Computed values

Q: What does GGA-PBE give for rhombohedral AlGa₂InO₆ (#146) (R3 ordered phase, 46% dissimilar pairs) (remark: doubtful: it includes the strain energy of another functional's geometry)?
A: The energy relative to the R3 order with 54% unlike pairs is 9.397 meV/atom.

Task: estimate the GGA-PBEsol result for rhombohedral Ga₂InO₆Sc (#146) (R3 ordered phase, 46% dissimilar pairs).
Answer: energy relative to the R3 order with 54% unlike pairs 11.06 meV/atom